DFT results

| Formula | Symmetry | System | Functional | Remark | Electron affinity (EA) [eV] |
|---|---|---|---|---|---|
| S3 Se3 Ti1 Zr2 | Cm | nanosheet, number of layers: 2 | LDA | - | 5.7 |
| Ge2SnF8 | C2/m | sheet, 3 layers | LDA | - | 4.1 |
| Se4 Ta2 Ti1 | C2/m | (110) face, 13.1 Å thick film | HISS | doubtful | 4.1 |
| Cl6 Nb1 Rb1 | R-3 | (11-20) face, 14.1 Å thick film | r²SCAN | - | 5.3 |